DFT results

## PdAuBi6 (R-3), neutral Au vacancy, 32-atom cell, from the pure elements
PET-OMAD-S (machine-learned potential) results
E_f: 0.60 eV

## BaUTe4(100) slab (C2/m), 12.3 Å thick layer
PBEsol results
remark: doubtful: the k-mesh, or the interpolation on it, may be too coarse
largest on-site spin moment: 2.261 μ_B

## Bi2Se2Te, S(Se) (3-fold site) in a sheet, with 25% sulfur
BLYP results
remark: doubtful
E_vac − E_CBM: 4.06 eV

## Sc3MnAl3Si2 (P-62m)
PBEsol results
remark: not the ground state
minimum optical phonon frequency ω_min at the Γ point (imaginary modes negative): 120.8 cm⁻¹

## Sn4PtS10 (P-3m1), Sb(S) (site 3 of 5), 1 of 30 replaced
HSE06+D3(BJ) results
remark: doubtful
computed largest energy gap near the Fermi level: 0.628 eV
net spin magnetization integrated over the cell: 0.000 μ_B
largest on-site spin moment: 0.000 μ_B

## CrVP2O8F2 (P-1), neutral F vacancy, 28-atom cell
PBEsol results
computed gap between the highest occupied and lowest unoccupied levels: 0.000 eV

## Cs2KCr3Te6 (C2/m)
r2SCAN results
average volume per atom: 32.1 Å³ per atom

## NbRh (P4/mmm), Pb(Nb), 1 of 16 replaced
mBEEF results
remark: doubtful: it includes the strain energy of another functional's geometry
substitution energy E_sub: 1.02 eV

## WC-type ZrSe(11-20) slab, 21.2 Å thick layer
r2SCAN results
avg. NN distance rNN: 2.729 angstrom
slab thickness d between the centres of the outermost atoms: 20.14 angstrom
minimum nearest-neighbour distance: 2.673 angstrom

## Co3RuAg6Cu6 (Pm)
MACE-MPA-0 (machine-learned potential) results
E_f: 0.27 eV atom⁻¹

## Pb4HgSe5 (C2/m)
r2SCAN results
E_f: -0.55 eV atom⁻¹

## SnGe4Si7 (Cm)
PBEsol results
remark: doubtful: the gap is so narrow that the bands may be crossed or inverted
computed VBM–CBM gap: 0.14 eV

## BeGeAs2 (I-42d), (110) surface, 15.3 Å film
HSE06 results
computed VBM–CBM gap: 0.84 eV

## Pt4Ni5, (100) film, about 8 Å thick ({110} on the underlying cubic axes)
HSEsol results
remark: doubtful: the cells may be in different spin or electronic states, so their differences needn't come from the stated change
electronic DOS in a window of about ±0.2 eV centered on the Fermi energy: 0.258 states/eV per atom
DOS spin polarization near EF: -18.98 %
largest on-site spin moment: 1.278 μ_B

## CdAlSbSe (R3m), (11-20) surface, 15.2 Å film
HSE06 results
avg. NN distance rNN: 2.535 angstrom
slab thickness d between the centres of the outermost atoms: 13.68 angstrom
minimum nearest-neighbour distance: 2.357 angstrom

## Heusler ScPd2Al (Fm-3m)
r2SCAN results
electronic DOS in a window of about ±0.4 eV centered on the Fermi energy: 0.479 states/eV per atom